{"compound": "melt-quenched amorphous Sn₀.₅₂Hf₀.₂Ga₀.₁₄W₀.₁₄O₂.₀₇", "method": "r2SCAN meta-GGA", "remark": "a learned potential made the glass", "static relative permittivity ε_r": 14.0}
{"compound": "melt-quenched amorphous Zr₀.₅₇Al₀.₂₇Y₀.₁₆OxNy (N/(N+O) = 0.1)", "method": "r2SCAN meta-GGA", "remark": "a learned potential made the glass", "static relative permittivity ε_r": 20.5}
{"compound": "amorphous Si79Li21 oxide", "method": "r2SCAN meta-GGA", "remark": "a learned potential made the glass", "static relative permittivity ε_r": 4.80}
{"compound": "amorphous Si79P11Li10 oxide", "method": "r2SCAN meta-GGA", "remark": "a learned potential made the glass", "static relative permittivity ε_r": 4.34}
{"compound": "melt-quenched amorphous Y₀.₆₁Hf₀.₃₉OxNy (N/(N+O) = 0.42)", "method": "r2SCAN meta-GGA", "remark": "a learned potential made the glass", "static relative permittivity ε_r": 21.3}
{"compound": "melt-quenched amorphous Si₀.₈₁B₀.₁₁Sr₀.₀₈O₁.₈₆₅", "method": "r2SCAN meta-GGA", "remark": "a learned potential made the glass", "static relative permittivity ε_r": 4.68}
{"compound": "melt-quenched amorphous In₀.₅₂Zn₀.₄₈O₁.₂₆", "method": "r2SCAN meta-GGA", "remark": "a learned potential made the glass", "static relative permittivity ε_r": 14.8}
{"compound": "amorphous Ge64Zr21Ti9Bi6 oxide", "method": "r2SCAN meta-GGA", "remark": "a learned potential made the glass", "static relative permittivity ε_r": 10.2}
{"compound": "melt-quenched amorphous As₁₄In₁₇Se₆₀Sn₉", "method": "r2SCAN meta-GGA", "remark": "a learned potential made the glass", "static relative permittivity ε_r": 18.1}
{"compound": "melt-quenched amorphous Ti₀.₅Nb₀.₃₇Ta₀.₁₃O₂.₂₅", "method": "r2SCAN meta-GGA", "remark": "a learned potential made the glass", "static relative permittivity ε_r": 24.3}
{"compound": "amorphous As6Ge5Se79Te10", "method": "r2SCAN meta-GGA", "remark": "a learned potential made the glass", "static relative permittivity ε_r": 11.0}
{"compound": "melt-quenched amorphous Ti₀.₈₅Ge₀.₁₅O₂", "method": "r2SCAN meta-GGA", "remark": "a learned potential made the glass", "static relative permittivity ε_r": 23.2}
{"compound": "melt-quenched amorphous As₇Ge₁₉Se₅₂Si₂₂", "method": "r2SCAN meta-GGA", "remark": "a learned potential made the glass", "static relative permittivity ε_r": 10.3}
{"compound": "melt-quenched amorphous Zr₀.₆₇Ti₀.₃₃O₂", "method": "r2SCAN meta-GGA", "remark": "a learned potential made the glass", "static relative permittivity ε_r": 25.4}
{"compound": "melt-quenched amorphous Sn₀.₇₃Zn₀.₂₇O₁.₇₃", "method": "r2SCAN meta-GGA", "remark": "a learned potential made the glass", "static relative permittivity ε_r": 15.1}
{"compound": "melt-quenched amorphous Si₀.₈₃Al₀.₁₇OxNy (N/(N+O) = 0.53)", "method": "r2SCAN meta-GGA", "remark": "a learned potential made the glass", "static relative permittivity ε_r": 7.05}
{"compound": "melt-quenched amorphous Sn₀.₇₅In₀.₂₅O₁.₈₇₅", "method": "r2SCAN meta-GGA", "remark": "a learned potential made the glass", "static relative permittivity ε_r": 16.5}
{"compound": "amorphous Hf32La30Zr28Nb10 oxide", "method": "r2SCAN meta-GGA", "remark": "a learned potential made the glass", "static relative permittivity ε_r": 22.7}
{"compound": "melt-quenched amorphous Si₀.₅₉Ba₀.₂Al₀.₁₃Zr₀.₀₈O₁.₇₃₅", "method": "r2SCAN meta-GGA", "remark": "a learned potential made the glass", "static relative permittivity ε_r": 8.00}
{"compound": "melt-quenched amorphous Hf₀.₇₁Al₀.₂₉OxNy (N/(N+O) = 0.3)", "method": "r2SCAN meta-GGA", "remark": "a learned potential made the glass", "static relative permittivity ε_r": 19.8}
{"compound": "melt-quenched amorphous Ge₂₅Sb₉Se₆₆", "method": "r2SCAN meta-GGA", "remark": "a learned potential made the glass", "static relative permittivity ε_r": 9.36}
{"compound": "melt-quenched amorphous Zn₀.₅₄In₀.₃₉Sn₀.₀₇O₁.₂₆₅", "method": "r2SCAN meta-GGA", "remark": "a learned potential made the glass", "static relative permittivity ε_r": 14.6}
{"compound": "amorphous Ta2O5-Al2O3 (38 mol% Al2O3, balance Ta2O5)", "method": "r2SCAN meta-GGA", "remark": "a learned potential made the glass", "static relative permittivity ε_r": 15.4}
{"compound": "melt-quenched amorphous Se₁₈Si₄₄Te₃₈", "method": "r2SCAN meta-GGA", "remark": "a learned potential made the glass", "static relative permittivity ε_r": 9.20}